DFT results

| Formula | Space group | Case | Functional | Remark | Result |
|---|---|---|---|---|---|
| monoclinic hafnium dioxide | P21/c, monoclinic | La_Hf-C_O complex, charge 0, spin 1/2, on the O site with 4 Hf at a mean 2.20 Å, about C1 symmetry, nucleus: Hf with 6 O at 2.00 to 2.35 Å and 1 C at 2.13 Å, 2.13 Å from the atom with the most spin | PBEsol on HSE06 geometries | - | spin-up minus spin-down electron count in the atom's Voronoi cell 0.009 electrons |
| hafnium zirconate | Pc, monoclinic | Ta_Hf defect, spin magnetic moments of 1 and 2 μB in charge states 0 and -1, respectively | r²SCAN | from an extrapolated curve; such values missed their lab check | E(q = -1, R_eq of q = 0) − E(q = -1, R_eq of q = -1) 0.57 eV; S_HR in charge state -1, from the geometry of charge state 0 11 |
| metallic rhodium | Fm-3m, cubic | Nb randomly substituted for Rh, concentration of 5.8 per 100 host sites, no thermal vibrations, isotropic average | PBEsol + Kubo-Greenwood | - | residual resistivity ρ_0 14.7 uOhm cm; specific residual resistivity of the defects ρ_0/c 2.5 μΩ cm per % of sites |
| SiOₓ (amorphous, x = 1.5, cell formula Si44O66) | - | one NH3 molecule, static, min.-energy site, 1 cell, d(center–nearest atom) = 2.34 Å in pristine glass, min. contact d(N···Si) = 2.04 Å | r2SCAN+rVV10 | the glass is a bond-switching model | highest harmonic vibrational wavenumber of the guest in the rigid glass 3550 cm⁻¹; 2nd highest harmonic frequency from the guest-only partial Hessian 3480 cm⁻¹; ω_harm of the guest (3rd highest mode, fixed host) 3390 cm⁻¹; rigid-host harmonic frequency ω of guest mode 4 (in descending order of frequency) 1620 cm⁻¹; rigid-host harmonic frequency ω of guest mode 5 (in descending order of frequency) 1620 cm⁻¹; rigid-host harmonic frequency ω of guest mode 6 (in descending order of frequency) 1290 cm⁻¹ |
| an O vacancy near the interface of amorphous Al2O3 on amorphous SiO2 | - | 0.9 Å into the amorphous SiO2 from interface 1, total charge 0, reaction: Si-Si + a free H atom → Si• + H-Si, or a bridge of H | r²SCAN | one path at one site in one model; the start is hardly a minimum; the reactants have a lower arrangement; not checked against measurements | IS energy w.r.t. neutral site + H atom at infinite separation -0.07 eV |
| moly disilicide | I4/mmm, tetragonal | brittle cleavage along a (001) sheet of Se solutes occupying Si lattice sites, C11b structure, 2.44 Se per nm² or 1 per 4 primitive cells of the plane, charge-neutral cell, cleaved between atomic planes 1.33 Å apart, Si-terminated on both sides | RPBE on rescaled r2SCAN geometries | not checked against measurements | change in rigid work of separation per Se atom relative to the pure crystal -2.57 eV; rigid-block cohesive strength estimated at the separation of maximum traction in r2SCAN 26.9 GPa; peak traction change Δσ_max/σ_max,0 relative to the pure crystal (estimated at the r²SCAN peak opening) -16.3 % |
| an O vacancy near the interface of amorphous La2O3 on amorphous HfO2 | - | 2.3 Å into the amorphous La2O3 from interface 1, at a site bonded to 4 La | HISS | one site in one model; includes a wider rearrangement of the stack; the same calculation in HSE06 missed its lab check | U_eff = E(q+1) + E(q−1) − 2E(q) at q = 0 0.29 eV |
| amorphous In-Ga-Zn oxide (In:Ga:Zn = 1:4:1) | - | O atom (bonded to 1 In and 2 Ga at 1.82 to 2.21 Å), defect-free, quenched sample 8 | r²SCAN | such values missed their lab check; a learned potential made the glass | ¹⁷O QCC (C_Q) 4.92 MHz; quadrupolar asymmetry parameter η_Q 0.64 |
| amorphous gallium-zinc oxide (1:1 Ga:Zn) | - | Ga atom (bonded to 4 O at 1.80 to 1.90 Å) (the lower in coupling of 2 such), quenched structure 4, no defects | r²SCAN | such values missed their lab check; a learned potential made the glass | ⁷¹Ga NMR quadrupolar coupling parameter C_Q -12.2 MHz; quadrupolar asymmetry parameter η_Q 0.85 |
| Ru-doped Σ13 (320)[001] symmetric tilt GB in fcc Cu | - | dopant on Cu site, 1.45 dopant atoms/nm² | PBEsol | the functionals differ on the solute's moment | moment on the Ru solute atom 0.00 Bohr magnetons |
| amorphous Ga2O3 | - | H atom (of a hydroxyl; nearest O at 0.986 and 1.86 Å; its O has Ga at 1.87 Å (which has 4 O), Ga at 1.96 Å (5 O)) at interstitial H (charge -1; as a hydroxyl; nearest metals Ga at 2.5 Å, Ga at 2.5 Å, Ga at 2.7 Å, Ga at 2.9 Å and Ga at 3.1 Å) | LAK on r2SCAN geometries | such values missed their lab check, which had only other elements; a learned potential made the glass; metals trap two of the electrons | ²H quadrupolar coupling constant (C_Q) 0.224 MHz; quadrupolar asymmetry parameter η_Q 0.11 |
| amorphous indium-gallium oxide (1:1 In:Ga) | - | Ga atom (bonded to 5 O at 1.86 to 2.08 Å) (the lower in coupling of 2 such), quenched structure 6, no defects | HSE06 on r2SCAN geometries | such values missed their lab check; a learned potential made the glass | ⁷¹Ga NMR quadrupolar coupling parameter C_Q -11.9 MHz |